Computed values

| Compound | Symmetry | Case | Method | Remark | Result |
|---|---|---|---|---|---|
| Mn$_6$InGaC$_2$ | No. 225 | +2% uniaxial strain along [001], other dimensions held | DFT (PBEsol) | without LO-TO splitting | highest Γ-point phonon frequency 706 cm^-1 |
| ZrNb$_2$ | No. 63 | - | PET-MAD-S 1.6 (machine-learned potential) | - | frequency of the lowest Γ-point optical mode (negative values denote imaginary frequencies) 62.34 cm^-1 |
| K$_2$TeBr$_3$Cl$_3$ | No. 8 | - | DFT (PBEsol) | without LO-TO splitting | highest Γ-point phonon frequency 257 cm^-1 |
| MgPbSSe | No. 123 | on the lattice of MgCdSSe | r2SCAN meta-GGA | - | density of states within about 0.2 eV of the Fermi energy 0.020 states/eV per atom |
| SrHfO3 | R-3 | +2% biaxial strain in the (0001) plane, other dimensions held | r2SCAN meta-GGA | - | energy relative to the unstrained structure 13.13 meV atom⁻¹; ⟨σ$_∥$⟩ (tension positive) 6.823 GPa |
| γ′-Pt$_3$Al | - | +1.6% biaxial strain in the (110) plane, other dimensions held | WC | - | density of states within about 0.2 eV of the Fermi energy 0.702 states/eV per atom; average v$_F$ 3.745 10⁵ m/s |
| Hf$_2$TiCN$_2$ | No. 139 | - | DFT (PBEsol) | - | density of states within about 0.2 eV of the Fermi energy 0.263 states/eV per atom; ħω_p (directional average) 6.267 eV; in-plane Drude plasma frequency 7.176 eV; Drude plasma energy ħω_p along the c axis 3.850 eV; ρ × λ (directional average) 10.05 10⁻¹⁶ Ω m²; ρλ perpendicular to the c-axis 7.957 10⁻¹⁶ Ω m² |
| BaMgOS | P63mc | - | PBEsol+D3(BJ) | - | bulk modulus K 63 GPa |